First-principles data

We ran PET-OMat-S (machine-learned potential) on orthorhombic Cd₂RhYZn₂ (Imm2, No. 44) and found that its formation energy is -0.3 eV per atom. We ran GGA-PBEsol on tetragonal Mo₅Nb₂Ti (I4/mmm, No. 139) and found that its formation energy is -0.1 eV per atom. When orthorhombic Ag₂AuPt (Pmm2, No. 25) is calculated with r²SCAN, the formation energy is 0.0 eV per atom. When Pd3Au3Ag (P63/m) is calculated with BEEF-vdW (remark: doubtful: it includes the strain energy of another functional's geometry), the formation energy is -0.1 eV per atom. We ran mBEEF on monoclinic GeRu₁₀Si (C2/m, No. 12) (remark: doubtful: it includes the strain energy of another functional's geometry) and found that its formation energy is 0.0 eV per atom. We ran PET-MAD-S 1.6 (machine-learned potential) on monoclinic AsNb₂P (Cm, No. 8) and found that its formation energy is -0.9 eV per atom. When tetragonal Ir₄Nb₅Pd (P4/mmm, No. 123) is calculated with r²SCAN+SOC (remark: doubtful: it includes the strain energy of another functional's geometry), the formation energy is -0.5 eV per atom. When tetragonal Au₂Ge₂Sr (P4/nmm, No. 129) is calculated with OFR2 (remark: doubtful: it includes the strain energy of another functional's geometry), the formation energy is -0.5 eV per atom.